First-principles data

GAM predicts that Fe5Pt6Pd in Cmmm (no spin) has a near-Fermi-level density of states (DOS, window half-width ≈ 0.4 eV) of 2.037 states/eV per atom.
HSE06 hybrid DFT gives monoclinic Hf$_3$TiRh$_4$Si$_4$ in No. 9 a near-Fermi-level density of states (DOS, window half-width ≈ 0.4 eV) of 0.496 states/eV per atom.
v2-sregTM gives tetragonal Co$_2$Ni$_9$As in No. 123 ((001) in-plane biaxial strain of -2.4%) a near-Fermi-level density of states (DOS, window half-width ≈ 0.4 eV) of 1.036 states/eV per atom, a spin polarisation near the Fermi level of -59.82 % and a maximum site-projected spin moment of 1.866 Bohr magnetons.
r2SCAN meta-GGA predicts that orthorhombic W$_2$Co$_2$Ni$_3$ in No. 65 (120° spin spiral) has a near-Fermi-level density of states (DOS, window half-width ≈ 0.4 eV) of 0.965 states/eV per atom and a maximum site-projected spin moment of 1.771 Bohr magnetons.
DFT-LDA predicts that monoclinic PtPdSe$_3$S in No. 12 (ordering with P-1 symmetry, 46% of pairs unlike) has a near-Fermi-level density of states (DOS, window half-width ≈ 0.4 eV) of 0.328 states/eV per atom.
DFT (PBEsol) predicts that hexagonal Co$_6$TiSi$_4$ in No. 187 (4 GPa) has a near-Fermi-level density of states (DOS, window half-width ≈ 0.4 eV) of 0.739 states/eV per atom.
DFT-LDA predicts that Hf2Sn3Te10 in P-3m1 (+2% biaxial strain in the (0001) plane) has a near-Fermi-level density of states (DOS, window half-width ≈ 0.4 eV) of 0.430 states/eV per atom.
DFT-LDA predicts that monoclinic tantalum tungsten rhenium sulfide (TaW₂ReS₈) in Cm ([001] axis strained uniaxially by -1%) has a near-Fermi-level density of states (DOS, window half-width ≈ 0.4 eV) of 0.354 states/eV per atom.